Crystal & System & Functional & Length of the breaking Rh-P bond in the transition state [Å] & Magnitude of the imaginary vibrational wavenumber at the saddle point, slab kept rigid [cm^-1] & Total net Bader charge of the adsorbed species in the TS geometry [e] & ZPE difference between transition state and initial state [eV] \\
\hline
the reaction RhCl(PF3)2* → RhCl(PF3)* + PF3* on Rh(211) precovered with 5.6 Al per nm² & 1.78 nm² cell & rev-vdW-DF2 & 2.46 & 86 & -1.38 & -0.03 \\